Simulation summary

monoclinic zirconium(IV) oxide (space group P2_1/c), F_i-H_i pair, charge +1, spin 1/2, about C1 symmetry, nucleus: Zr with 7 O at 2.06 to 2.27 Å, 3.06 Å from the atom with the most spin by r2SCAN on HSE06 geometries (remark: the isotropic part is numerically unsure by about 3 MHz; the isotropic part lacks core polarization; in a test radical the isotropic part was over 25% off the all-electron value) -> isotropic ⁹¹Zr HFCC 3.41 MHz